Computed values

| crystal | symmetry | functional | result |
|---|---|---|---|
| MgPd4Au4 | I4/mmm, no. 139 | DFT-r2SCAN | nearest-neighbour Au–Au distance 2.81 Å; Mg–Pd nearest-neighbor distance 2.81 Å |
| HfZr3Zn4 | P4/mmm | DFT-r2SCAN | real part of the dielectric function at 633 nm 8.0; imaginary relative permittivity (2nk) at 633 nm 28 |